Formula & Space group & Case & Theory & Result \\
\hline
ordered Hg$_{0.25}$Zn$_{0.75}$Se & #160 & - & PET-OMat-S (machine-learned potential) & lowest optical phonon at the zone centre (negative if imaginary) 26.75 cm⁻¹ \\
LaMo$_2$Si$_2$N & #139 & - & PBEsol & calculated band gap 0.00 eV \\
GaBP$_2$ & #115 & +1.2% isotropic strain within the (110) plane & WC & energy relative to the unstrained cell 2.971 meV/atom; mean in-plane stress, positive in tension 2.527 GPa \\
β-Lu$_2$Si$_2$O$_7$ & - & +3% isotropic strain within the (100) plane & r2SCAN & longest distance from Si to its first shell of neighbours 1.648 Å; strain normal to the (100) plane -2.460 % \\